Calculated properties

1. amorphous In-Zn-O with In:Zn = 1:2, Zn atom (bonded to 4 O at 1.87 to 2.13 Å), quenched structure 6, no defects: LAK on r2SCAN geometries (remark: such values missed their lab check; a learned potential made the glass) ⁶⁷Zn quadrupolar coupling constant C_Q -26.6 MHz
2. (OH + H)/AlN(10-10) (one Al-OH bond per top Al, one N-H bond per top N), surface O atom (bonded to Al, and to Hf of the adsorbate; level with the adsorbate-free surface's top heavy atom) beside reacted Hf(NMe2)4 (split into C6H18HfN3 (on O) and C2H7N (with H from the slab, with no bond to the surface)), θ = 1.08 nm⁻²: PBEsol ΔSCF on r2SCAN+rVV10 geometries (remark: its lab check passed, but had no case like this; the surface is metastable, as it has a lower form; other products may be lower) O 1s core-level binding energy (CLBE, from the surface's pre-adsorption vacuum level, aligned to one measured peak) 534.13 eV
3. A-lanthanum oxide, Si_{La}–Zr_{La} complex, charge +2, C1 but nearly Cs symmetry, local vibrational mode: the highest of 4 found about its light atoms, mainly a stretch of O-Si: HSE06 at r2SCAN's lattice (remark: its lab check passed, but had no case like this) harmonic frequency ω 899 cm-1
4. monoclinic HfO2 [P21/c], vacancy of Hf next to interstitial H, net spin 1 μB at charge -2 and 0 μB at charge -3: DFT-HSE06 (remark: one charge is never the lowest (negative U); the carrier changes its orbital on the way; one vibration describes it poorly; the host also self-traps holes; such barriers missed their lab check, and real ones can be far lower) hole capture barrier from Marcus theory (initial charge state -3) 0.00 eV
5. hafnon (hafnium silicate), Se_{O}: r2SCAN with HSE06 band edges (remark: an unsure finite-size correction; a charge may not be stable; the host's gap may be too narrow) (5+/6+) thermodynamic transition level above the valence band edge 1.16 eV, (5+/6+) thermodynamic transition level below the conduction band edge 6.08 eV, (4+/5+) thermodynamic transition level above the valence band edge 1.34 eV, (4+/5+) thermodynamic transition level below the conduction band edge 5.90 eV
6. In2O3 in the amorphous state, In atom (bonded to 6 O; 2.92 Å from the defect) at interstitial H (charge -1; as a hydroxyl; nearest metals In at 2.5 Å, In at 2.6 Å, In at 2.7 Å, In at 2.8 Å and In at 2.9 Å): LAK on r2SCAN geometries (remark: such values missed their lab check, which had only other elements; a learned potential made the glass; it may ionize in a larger cell; metals trap two of the electrons, and in HSE06 such forms are almost never as stable as charge +1; includes a lasting rearrangement of the glass) C_Q(¹¹⁵In) -258 MHz
7. N-doped CdTe (F-43m, 4.5×10²⁰ cm⁻³, 3.12% of Te sites substituted), periodically arranged neutral dopants, cell fixed to the undoped r2SCAN+rVV10 one: DFT-r2SCAN (remark: the same calculation in HSE06 missed its lab check) SOC-induced change in optical effective mass (undoped host, rigid bands, same hole concentration) 8 %
8. monoclinic zirconia [P2_1/c], Ta_{Zr}–Y_{Zr} complex, global-minimum configuration found for each charge state: DFT-HSE06 (remark: the supercell may bias an open shell's anisotropy; not checked against measurements) ΔE_form at ε_vol = -1.5% (hydrostatic), q = -1, EF at VBM 80 meV, ΔE_form at ε_vol = +1.5% (hydrostatic), q = -1, EF at VBM -65 meV, E_form(ε_biax = -2%) − E_form(ε_biax = 0), (001) plane, q = -1, EF = EV 222 meV, E_form(ε_biax = +2%) − E_form(ε_biax = 0), (001) plane, q = -1, EF = EV -186 meV, ΔEf (q = -1, EF = E_VBM) at -1% strain under uniaxial stress along [100] 60 meV, ΔEf (q = -1, EF = E_VBM) at +1% strain under uniaxial stress along [100] -61 meV
9. α-cristobalite SiO2(101) with a single-silanol density of 4.9 nm⁻², reaction O-AlMe2* + H2O2 → O-AlMe(OOH)* + CH4 (co-reactant's ligand exchange; following O-H* + AlMe3 → O-AlMe2* + CH4; the grafted Al is bonded to one O and one OH of the surface), cell area 1.63 nm²: HSE06-D3(BJ)//r2SCAN+rVV10 (remark: r2SCAN+rVV10 missed its lab check on barriers) activation energy from the adsorbed state 0.86 eV, TS energy relative to isolated reactants 0.07 eV, E(TS) − E(adsorbed products) 1.14 eV
10. vanadium disilicide (VSi2) [P6_222], isolated [0001] nanowire with a diameter of 0.95 nm, made, wire stoichiometry V12Si24, 36 atoms in the 1D unit cell, temperature 300 K, axial current flow: PBEsol on rescaled r2SCAN geometries (remark: not checked against measurements) ballistic conductance G with a rigid -0.2 eV shift of the Fermi level 2.60 G₀, ballistic conductance G with a rigid -0.1 eV shift of the Fermi level 2.32 G₀, ballistic conductance G with a rigid +0.1 eV shift of the Fermi level 3.00 G₀, ballistic conductance G with a rigid +0.2 eV shift of the Fermi level 2.77 G₀
11. wurtzite GaN [P63mc], B on Ga's site next to interstitial N, charge +3, atom: B with 3 N at 1.45 to 1.47 Å, part of the defect: r2SCAN ΔSCF (remark: such values missed their lab check, which had only other elements) B 1s XPS chemical shift vs. B on the Ga site (q = 0) 0.91 eV, initial-state term of ΔEB(B 1s) (reference: B on the Ga site, defect charge 0) 0.85 eV, final-state screening term in ΔEB(B 1s) relative to B_Ga(q = 0) 0.06 eV
12. adsorbed Si2H6 on the mixed Ru/Si-terminated (110) surface of CsCl-type RuSi with a precoverage of 12.3 F atoms per nm², supercell area of 0.97 nm²: r2SCAN+rVV10//rev-vdW-DF2 (remark: the same calculation in rev-vdW-DF2 missed its lab check on clean surfaces; the surface itself rearranges; the layer rearranges into a lower form than its reference; an adsorbed state may be short-lived; it may split as it lands; the layer has a lower arrangement that the search missed; may include a further rebuilding of the surface) adsorption energy (negative values indicate binding) -0.46 eV
13. amorphous Al2O3/amorphous InGa3Zn2O8 heterostructure, Al atom (bonded to 4 O at 1.71 to 1.86 Å; 1.9 Å from the defect's centre; 0.4 Å into the amorphous InGa3Zn2O8 from the interface) at N on O's site with added H (charge +6; 1.6 Å into the amorphous InGa3Zn2O8 from the interface) in a stack: r2SCAN ΔSCF on HSE06 geometries (remark: atoms' shifts narrowly missed their lab check; one small model of the interface; includes a wider rearrangement of the stack; an unsure alignment; a final state kept from drawing electrons into an empty level; the frozen core made Al's shifts 12% off in test molecules; includes this model's interface dipole) Al 2p BE shift (reference: mean peak position inside the amorphous Al2O3, defect absent) 1.33 eV
14. gas-phase dissociative electron attachment e⁻ + Ge(OH)(OtBu) → Ge(OH) + OtBu⁻: CCSD(T)//ωB97X-D3(BJ) (remark: not checked against measurements) reaction threshold energy from thermochemistry at 0 K 2.26 eV
15. pristine (110) surface of rutile SnO2, ordered monolayer of the sulfonic acid C8H18O3S (R-SO3H → RSO3* + H*, R = octyl, H* on a surface anion), coverage 2.33 molecules nm⁻², 1 per surface cell: rev-vdW-DF2 (remark: not checked against measurements; sensitive to the slab's thickness) reaction energy per molecule relative to the uncoated surface and gas-phase molecules (negative = favorable) -3.46 eV, monolayer formation energy per unit area from the uncoated surface and the gas (negative if favourable) -8.1 eV/nm²
16. boron ingress at the Si/Ti-terminated (210) face of TiSi, axes b < c < a, 1.0 B atoms/nm², from its most stable site up to 2.15 Å deep to that 2.15 to 4.3 Å deep: RPBE + harmonic transition-state theory on rescaled rev-vdW-DF2 geometries and vibrations (remark: not checked against measurements; run without spin, though it may be magnetic; a host atom moved far off its site) rate constant at 200 °C expressed as log₁₀(k/s⁻¹) -16.7, rate constant at 300 °C expressed as log₁₀(k/s⁻¹) -11.6, rate constant at 400 °C expressed as log₁₀(k/s⁻¹) -8.0